{"formula": "hydroxylated anatase TiO2(001), with 4.7 terminal OH per nm²", "case": "surface Ti atom (bonded to 6 O; 1.5 Å below the adsorbate-free surface's top heavy atom) beside intact adsorbed Hf(NMe2)4, coverage 0.78 per nm²", "xc": "HSE06 ΔSCF on r2SCAN+rVV10 geometries", "remark": "its lab check passed, but had no case like this; the real surface's full reconstruction is left out; at best metastable, as a reacted form is lower; less sure, as electrons probably drifted into a level that the hole pulls down; less sure for a transition metal in a compound", "Ti 2p3/2 binding energy shift relative to the substrate peak [eV]": -0.19}
{"formula": "pristine TiN (100) facet", "case": "surface Ti atom (bonded to 5 N, and to Br of the adsorbate; level with the adsorbate-free surface's top heavy atom; one of 4 alike) beside intact adsorbed TiBr4, adsorption density 0.86 nm⁻²", "xc": "PBEsol ΔSCF on r2SCAN+rVV10 geometries", "remark": "its lab check passed, but had no case like this", "Ti 2p3/2 binding energy shift relative to the substrate peak [eV]": 0.10}
{"formula": "TiSi₂(001) (Strukturbericht C54, clean surface)", "case": "surface Ti atom (bonded to 8 Si, and to Cl of the adsorbate; 0.1 Å above the adsorbate-free surface's top heavy atom; one of 2 alike) beside intact adsorbed WCl5, adsorption density 0.64 nm⁻²", "xc": "r2SCAN ΔSCF on r2SCAN+rVV10 geometries", "remark": "its lab check passed, but had no case like this; the thin slab distorts; the surface is metastable, as it has a lower form; at best metastable, as a reacted form is lower", "Ti 2p3/2 binding energy shift relative to the substrate peak [eV]": 0.70, "Ti 2p3/2 core-level shift excluding final-state screening, relative to the same line of the substrate [eV]": 1.05, "relaxation contribution to the Ti 2p3/2 chemical shift with respect to the substrate peak [eV]": -0.35}
{"formula": "bare Rh(111) surface", "case": "Ti atom (bonded to 4 Br, and to 4 Rh of the surface) of intact adsorbed TiBr4, adsorption density 1.01 nm⁻²", "xc": "RPBE ΔSCF on r2SCAN+rVV10 geometries", "remark": "not checked against measurements; partly dissociated, with a bond stretched by over 18%; less sure for a transition metal in a compound", "XPS chemical shift of Ti 2p3/2 vs. Ti bonded to 4 Br in TiBr₄(g) (adsorbate-free surface work function added) [eV]": -4.15}